According to r2SCAN+rVV10, monoclinic (P21/c) Hf0.5Zr0.5O2 with Al on 12.5% of the cation sites and Mo on 6.25% of the cation sites (stress-free, one quasi-random Hf13Zr13Al4Mo2O64 cell) has an effective coordination of Mo atoms of 5.0, a mean bond length at Mo sites of 1.895 Å, an effective coordination of O atoms of 3.0 and a mean bond length at O sites of 2.068 Å.